DFT results

Q: What does r2SCAN give for an O atom (neighbours In at 2.16 Å (which has 5 O), In at 2.16 Å (6 O), In at 2.22 Å (5 O), In at 2.41 Å (6 O); 2.7 Å from the defect) at interstitial H (charge -1; as H on metal; nearest metals In at 1.9 Å, In at 1.9 Å, In at 2.5 Å, In at 3.1 Å and In at 3.4 Å) in amorphous In-Zn oxide (In:Zn = 2:1) (remark: such values missed their lab check; a learned potential made the glass; the structure isn't a minimum in HSE06; usually not the lowest form at this charge; includes a lasting rearrangement of the glass)?
A: The C_Q(¹⁷O) is 3.14 MHz and the asymmetry parameter η of the electric field gradient tensor is 0.54.

Task: estimate the r2SCAN result for an O atom (bonded to 4 In at 2.21 to 2.38 Å) in amorphous form of In₂O₃ (sample 6, generated by quenching, no defect introduced) (remark: such values missed their lab check; a learned potential made the glass).
Answer: C_Q(¹⁷O) 2.91 MHz and asymmetry parameter η of the electric field gradient tensor 0.49

Task: estimate the LAK on r2SCAN geometries result for an O atom (bonded to 1 In and 3 Ga; to 1 In and 2 Ga without the defect; 2.67 Å from the defect) at an O vacancy with one H 6.0 Å away (charge -1; as H on metal; the missing O was bonded to 1 In and 2 Ga; the metals nearest to the vacant site are In at 2.0 Å, Zn at 2.3 Å, Ga at 2.5 Å, Ga at 3.0 Å and In at 3.1 Å) in amorphous In-Ga-Zn oxide (In:Ga:Zn = 2:3:1) (remark: such values missed their lab check; a learned potential made the glass; it may ionize in a larger cell; metals trap two of the electrons, and in HSE06 such forms are almost never as stable as charge +1).
Answer: C_Q(¹⁷O) -2.32 MHz

Q: What does LAK on r2SCAN geometries give for an O atom (bonded to 1 Ga and 3 Zn; 2.79 Å from the defect) at an O vacancy with one H 2.9 Å away (charge -1; as H on metal; the missing O was bonded to 4 Zn; the metals nearest to the vacant site are Zn at 1.1 Å, Zn at 1.6 Å, Zn at 2.2 Å, Zn at 3.2 Å and Zn at 3.3 Å) in a-InGaZnO (In:Ga:Zn = 1:1:4) (remark: such values missed their lab check; a learned potential made the glass; metals trap two of the electrons, and in HSE06 such forms are almost never as stable as charge +1; includes a lasting rearrangement of the glass)?
A: The C_Q(¹⁷O) is -0.91 MHz.

Task: estimate the r2SCAN result for an O atom (of a hydroxyl; neighbours Zn at 1.92 Å (which has 4 O), Zn at 2.13 Å (4 O); H at 0.967 Å; 0.97 Å from the defect) at interstitial H (charge -1; as a hydroxyl; nearest metals Zn at 2.5 Å, Zn at 2.6 Å, Zn at 2.7 Å, Zn at 2.7 Å and In at 2.9 Å) in amorphous InZnO_x (In/Zn = 1/3) (remark: such values missed their lab check; a learned potential made the glass; it may ionize in a larger cell; metals trap two of the electrons, and in HSE06 such forms are almost never as stable as charge +1; includes a lasting rearrangement of the glass).
Answer: C_Q(¹⁷O) -6.43 MHz and asymmetry parameter η of the electric field gradient tensor 0.83

Task: estimate the r2SCAN result for an O atom (bonded to 1 In, 2 Ga and 1 Zn; to 1 In and 2 Ga without the defect; 3.63 Å from the defect) at an O vacancy holding one H (charge -1; as H on metal; the missing O was bonded to 2 In and 2 Zn; nearest metals In at 1.6 Å, In at 2.0 Å, Zn at 2.1 Å, Zn at 3.2 Å and Zn at 3.5 Å) in amorphous In-Ga-Zn oxide (In:Ga:Zn = 5:1:3) (remark: such values missed their lab check; a learned potential made the glass; metals trap two of the electrons, and in HSE06 such forms are almost never as stable as charge +1; the sign means little, as η is near 1).
Answer: C_Q(¹⁷O) -3.51 MHz and asymmetry parameter η of the electric field gradient tensor 0.91

Q: What does HSE06 on r2SCAN geometries give for an O atom (bonded to 3 Ga; 2.66 Å from the defect) at an O vacancy (charge 0; the missing O was bonded to 3 Ga; nearest metals Ga at 1.5 Å, Ga at 1.5 Å, Ga at 2.4 Å, Ga at 2.9 Å and Ga at 3.3 Å) in amorphous GaZnO_x (Ga/Zn = 5/1) (remark: such values missed their lab check; a learned potential made the glass)?
A: The C_Q(¹⁷O) is 6.03 MHz.

Q: What does HSE06 on r2SCAN geometries give for an O atom (bonded to 2 In and 1 Ga at 1.85 to 2.35 Å) in amorphous InGaO_x (In/Ga = 1/2) (sample 8, generated by quenching, no defect introduced) (remark: such values missed their lab check; a learned potential made the glass)?
A: The C_Q(¹⁷O) is 5.61 MHz.

Task: estimate the r2SCAN result for an O atom (bonded to 1 In, 1 Ga and 2 Zn at 1.88 to 2.35 Å) in amorphous In-Ga-Zn oxide (In:Ga:Zn = 3:1:1) (defect-free, quenched sample 7) (remark: such values missed their lab check; a learned potential made the glass).
Answer: C_Q(¹⁷O) -2.82 MHz and asymmetry parameter η of the electric field gradient tensor 0.39

Task: estimate the LAK on r2SCAN geometries result for an O atom (bonded to 1 In and 2 Ga; 3.81 Å from the defect) at interstitial H (charge -1; as a hydroxyl; nearest metals In at 2.7 Å, In at 2.9 Å, Ga at 3.1 Å, Ga at 3.2 Å and In at 3.2 Å) in amorphous In-Ga-Zn oxide (In:Ga:Zn = 1:2:1) (remark: such values missed their lab check; a learned potential made the glass; metals trap two of the electrons, and in HSE06 such forms are almost never as stable as charge +1; includes a lasting rearrangement of the glass).
Answer: C_Q(¹⁷O) 4.33 MHz

Q: What does LAK on r2SCAN geometries give for an O atom (bonded to 3 In and 1 Ga; to 2 In and 1 Ga without the defect; 2.96 Å from the defect) at interstitial H (charge -1; as a hydroxyl; nearest metals Ga at 2.6 Å, Ga at 2.6 Å, In at 2.6 Å, Ga at 2.6 Å and In at 2.7 Å) in a-InGaZnO (In:Ga:Zn = 3:2:1) (remark: such values missed their lab check; a learned potential made the glass; it may ionize in a larger cell; metals trap two of the electrons, and in HSE06 such forms are almost never as stable as charge +1)?
A: The C_Q(¹⁷O) is 2.95 MHz.

Task: estimate the LAK on r2SCAN geometries result for an O atom (bonded to 2 In and 1 Ga; 3.80 Å from the defect) at an O vacancy holding one H (charge +1; as H on metal; the missing O was bonded to 2 In and 2 Ga; nearest metals Ga at 2.1 Å, In at 2.2 Å, Ga at 2.4 Å, In at 2.9 Å and In at 3.4 Å) in amorphous InGaO_x (In/Ga = 1/1) (remark: such values missed their lab check; a learned potential made the glass; the structure isn't a minimum in HSE06).
Answer: C_Q(¹⁷O) 5.16 MHz

Task: estimate the LAK on r2SCAN geometries result for an O atom (bonded to 3 Ga and 1 Zn; to 3 Ga without the defect; 3.30 Å from the defect) at interstitial H (charge +1; as a hydroxyl; nearest metals Ga at 2.4 Å, Zn at 2.5 Å, Ga at 3.1 Å, Ga at 3.2 Å and Ga at 3.3 Å) in a-InGaZnO (In:Ga:Zn = 1:4:1) (remark: such values missed their lab check; a learned potential made the glass; includes a lasting rearrangement of the glass).
Answer: C_Q(¹⁷O) 3.62 MHz

Task: estimate the LAK on r2SCAN geometries result for an O atom (bonded to 1 Ga and 2 Zn; 2.97 Å from the defect) at an O vacancy (charge +2; the missing O was bonded to 1 Ga and 2 Zn; nearest metals Zn at 2.4 Å, Zn at 2.5 Å, Ga at 3.0 Å, Zn at 3.1 Å and Ga at 3.3 Å) in a-InGaZnO (In:Ga:Zn = 1:1:2) (remark: such values missed their lab check; a learned potential made the glass).
Answer: C_Q(¹⁷O) 4.16 MHz

Task: estimate the LAK on r2SCAN geometries result for an O atom (bonded to 4 In; 3.26 Å from the defect) at interstitial H (charge -1; as a hydroxyl; nearest metals In at 2.6 Å, In at 2.8 Å, In at 2.8 Å, In at 2.8 Å and In at 2.8 Å) in amorphous InZnO_x (In/Zn = 5/1) (remark: such values missed their lab check; a learned potential made the glass; it may ionize in a larger cell; metals trap two of the electrons, and in HSE06 such forms are almost never as stable as charge +1; includes a lasting rearrangement of the glass).
Answer: C_Q(¹⁷O) 2.37 MHz

Task: estimate the LAK on r2SCAN geometries result for an O atom (bonded to 1 Ga and 2 Zn; 3.47 Å from the defect) at interstitial H (charge -1; as a hydroxyl; nearest metals Zn at 2.4 Å, Ga at 2.4 Å, Zn at 2.5 Å, Zn at 2.7 Å and Zn at 2.7 Å) in amorphous GaZnO_x (Ga/Zn = 1/5) (remark: such values missed their lab check; a learned potential made the glass; metals trap two of the electrons, and in HSE06 such forms are almost never as stable as charge +1; includes a lasting rearrangement of the glass).
Answer: C_Q(¹⁷O) 3.07 MHz

Q: What does HSE06 on r2SCAN geometries give for an O atom (bonded to 3 In and 1 Zn at 1.99 to 2.47 Å) in amorphous InZnO_x (In/Zn = 1/2) (sample 3, generated by quenching, no defect introduced) (remark: such values missed their lab check; a learned potential made the glass)?
A: The C_Q(¹⁷O) is 1.10 MHz.

Task: estimate the r2SCAN result for an O atom (bonded to 3 In and 1 Ga; 3.64 Å from the defect) at interstitial H (charge -1; as H on metal; nearest metals Ga at 1.7 Å, In at 2.0 Å, Ga at 2.6 Å, In at 3.6 Å and Ga at 3.7 Å) in amorphous InGaO_x (In/Ga = 3/1) (remark: such values missed their lab check; a learned potential made the glass; usually not the lowest form at this charge).
Answer: C_Q(¹⁷O) 1.65 MHz and asymmetry parameter η of the electric field gradient tensor 0.12

Q: What does LAK on r2SCAN geometries give for an O atom (bonded to 2 Ga and 1 Zn; 3.48 Å from the defect) at an O vacancy (charge 0; the missing O was bonded to 2 Ga and 2 Zn; nearest metals Zn at 1.6 Å, Zn at 1.6 Å, Ga at 1.9 Å, Ga at 2.5 Å and Ga at 3.5 Å) in amorphous Ga-Zn oxide (Ga:Zn = 2:1) (remark: such values missed their lab check; a learned potential made the glass)?
A: The C_Q(¹⁷O) is 4.77 MHz.

Task: estimate the LAK on r2SCAN geometries result for an O atom (bonded to 3 Ga; 3.46 Å from the defect) at an O vacancy (charge +2; the missing O was bonded to 4 Ga; nearest metals Ga at 2.1 Å, Ga at 2.2 Å, Ga at 2.3 Å, Ga at 2.5 Å and Ga at 3.4 Å) in amorphous form of Ga₂O₃ (remark: such values missed their lab check; a learned potential made the glass).
Answer: C_Q(¹⁷O) 5.53 MHz

Task: estimate the HSE06 on r2SCAN geometries result for an O atom (bonded to 2 In and 2 Zn at 1.99 to 2.17 Å) in amorphous In-Zn oxide (In:Zn = 1:1) (defect-free, quenched sample 6) (remark: such values missed their lab check; a learned potential made the glass; the sign means little, as η is near 1).
Answer: C_Q(¹⁷O) -3.01 MHz

Q: What does r2SCAN give for an O atom (bonded to 3 In and 1 Zn at 2.00 to 2.36 Å) in amorphous In-Ga-Zn oxide (In:Ga:Zn = 4:1:1) (defect-free, quenched sample 6) (remark: such values missed their lab check; a learned potential made the glass)?
A: The C_Q(¹⁷O) is 2.87 MHz and the asymmetry parameter η of the electric field gradient tensor is 0.66.

Q: What does LAK on r2SCAN geometries give for an O atom (bonded to 1 In and 2 Ga; 3.85 Å from the defect) at an O vacancy holding one H (charge -1; as H on metal; the missing O was bonded to 4 In; nearest metals In at 2.1 Å, In at 2.2 Å, In at 2.3 Å, In at 2.4 Å and Ga at 2.7 Å) in amorphous In-Ga oxide (In:Ga = 2:1) (remark: such values missed their lab check; a learned potential made the glass; it may ionize in a larger cell; metals trap two of the electrons, and in HSE06 such forms are almost never as stable as charge +1)?
A: The C_Q(¹⁷O) is 4.40 MHz.

Task: estimate the LAK on r2SCAN geometries result for an O atom (bonded to 1 Ga and 3 Zn; 2.68 Å from the defect) at an O vacancy holding one H (charge +1; as H on metal; the missing O was bonded to 3 Ga; nearest metals Ga at 1.8 Å, Ga at 1.9 Å, Ga at 2.5 Å, Zn at 3.4 Å and Zn at 3.6 Å) in amorphous GaZnO_x (Ga/Zn = 1/2) (remark: such values missed their lab check; a learned potential made the glass; includes a lasting rearrangement of the glass).
Answer: C_Q(¹⁷O) -2.46 MHz